{"compound": "Mg2MnAl3S8", "space_group": "R-3m", "method": "DFT-r2SCAN", "remark": "without LO-TO splitting", "highest zone-center phonon [cm⁻¹]": 415}
{"compound": "Ge2LaRh", "space_group": "Cmcm, #63", "method": "DFT-r2SCAN", "superconducting temperature at other mu star (0.10) [K]": 2.7, "superconducting temperature at other mu star (0.16) [K]": 1.1}
{"compound": "AuInTi", "space_group": "F-43m, #216", "method": "DFT-r2SCAN", "strongest infrared line [cm-1]": 198, "strongest infrared line's intensity [km/mol]": 533, "total infrared intensity [km/mol]": 603, "highest polar longitudinal frequency [cm-1]": 213}
{"compound": "A15 GaMo3", "method": "DFT-r2SCAN", "phonon-limited resistivity at 300 K [μΩ cm]": 26.0}